Computed values

Compound; Theory; Remark; Result
cubic TiN(100) on a bixbyite Dy₂O₃(110) substrate; r²SCAN+rVV10; this method failed a lab check: work of separation; ideal work of separation 1.23 J m⁻²
orthorhombic Rh₂O₃(100) on a hexagonal ZnO(112̄0) substrate; r²SCAN+rVV10; -; "ideal work of separation 2.54 J m⁻²; shortest interatomic distance across the interface 2.00 Å; interface dipole -0.00133 eV"
cubic NaCl(100) on a cubic CaS(100) substrate; r²SCAN+rVV10; -; "ideal work of separation 0.813 J m⁻²; shortest interatomic distance across the interface 2.78 Å; interface dipole -0.589 eV"
cubic GaP(110) on a SiC(110) [F4̄3m] substrate; r²SCAN+rVV10; -; "ideal work of separation 2.42 J m⁻²; shortest interatomic distance across the interface 1.89 Å; interface dipole -0.255 eV"
hexagonal WS₂(0001) on a cubic SiGe(110) substrate; r²SCAN+rVV10; -; "ideal work of separation 0.275 J m⁻²; shortest interatomic distance across the interface 3.29 Å; interface dipole -0.00577 eV"
P-3m1 Ge2Sb2Te5(0001) on P63/mmc WSe2(0001); r²SCAN+rVV10; -; "ideal work of separation 0.271 J m⁻²; shortest interatomic distance across the interface 3.61 Å; interface dipole 0.0172 eV"
orthorhombic Ba₅Sb₄(100) on a cubic BaS(100) substrate, coincidence cell 2; r²SCAN+rVV10; -; "ideal work of separation 0.445 J m⁻²; shortest interatomic distance across the interface 3.27 Å; interface dipole 1.41 eV"
P63/mmc PdTe(10-10) on P21/c La2Si2O7(001); r²SCAN+rVV10; this method failed a lab check: work of separation; ideal work of separation 0.522 J m⁻²
monoclinic HfTe₃(001) on a fcc Cu(100) substrate, coincidence cell 3; r²SCAN+rVV10; -; "ideal work of separation 1.13 J m⁻²; shortest interatomic distance across the interface 2.59 Å; V_CPD 0.0572 eV"
orthorhombic Ni₂Si(001) on a trigonal Ag₂F(011̄1) substrate; r²SCAN+rVV10; -; "ideal work of separation 1.99 J m⁻²; shortest interatomic distance across the interface 1.80 Å; V_CPD 0.0482 eV"
Au(001)/SrF₂(110) (fluorite type); r²SCAN+rVV10; this method failed a lab check: a work of adhesion's change between two substrates; "ideal work of separation 0.500 J m⁻²; work of adhesion (capped at twice the metal surface energy) 0.499 J m⁻²; angle of contact 130 deg"
tetragonal VNi₃(001) on a trirutile-type MgTa₂O₆(101) substrate; r²SCAN+rVV10; this method failed a lab check: work of separation; ideal work of separation 1.93 J m⁻²
tetragonal Sn(110) on a tetragonal Mo₃B₂(110) substrate, coincidence cell 2; r²SCAN+rVV10; -; "ideal work of separation 2.93 J m⁻²; shortest interatomic distance across the interface 2.73 Å; V_CPD -0.368 eV"
Sr(001)/LaOCl(001) (matlockite type); r²SCAN+rVV10; this method failed a lab check: a work of adhesion's change between two substrates; "ideal work of separation 0.350 J m⁻²; work of adhesion (capped at twice the metal surface energy) 0.345 J m⁻²; angle of contact 100 deg"
cubic V₃Sb(100) on an orthorhombic GeS(100) substrate, coincidence cell 2; r²SCAN+rVV10; this method failed a lab check: work of separation; ideal work of separation 2.24 J m⁻²
P4/mmm TiAl(101) on P-3m1 SrMg2As2(0001); r²SCAN+rVV10; this method failed a lab check: work of separation; ideal work of separation 1.27 J m⁻²